Simulation summary

r²SCAN+D3(BJ)+SOC run on TeSe₂ (C2, no. 5), 2D sheet, 2 monolayers finished: directionally averaged hole effective mass (harmonic mean) = 0.500 m₀
PBEsol+D3(BJ) run on Sb₂S₂Te (R3m, no. 160), 2D sheet, 2 monolayers (remark: doubtful: the gap is so narrow that the bands may be inverted) finished: directionally averaged hole effective mass (harmonic mean) = 0.744 m₀
PBEsol run on YCuS2 (P3m1) finished: directionally averaged hole effective mass (harmonic mean) = 0.408 m₀, Voigt–Reuss–Hill shear modulus = 37.44 GPa, VRH Young's modulus = 97.97 GPa, stiffness matrix element C11 = 149.4 GPa, stiffness matrix element C12 = 50.49 GPa
optB88-vdW run on ordered KTa₀.₅Nb₀.₅O₃ (Imm2, no. 44) (remark: doubtful) finished: directionally averaged hole effective mass (harmonic mean) = 1.490 m₀
PBEsol run on trirutile zinc tantalate finished: directionally averaged hole effective mass (harmonic mean) = 1.876 m₀, Voigt–Reuss–Hill shear modulus = 85.23 GPa, VRH Young's modulus = 224.1 GPa, stiffness matrix element C11 = 252.8 GPa, stiffness matrix element C12 = 169.1 GPa
r²SCAN+rVV10 run on PbBi2S4 (R-3m) finished: directionally averaged hole effective mass (harmonic mean) = 0.694 m₀
LAK run on YTaN₂O (Pmc2₁, no. 26) finished: directionally averaged hole effective mass (harmonic mean) = 0.952 m₀
r2SCAN run on ZrRuIrAl (F-43m) (remark: doubtful: the gap is so narrow that the bands may be inverted) finished: directionally averaged hole effective mass (harmonic mean) = 0.107 m₀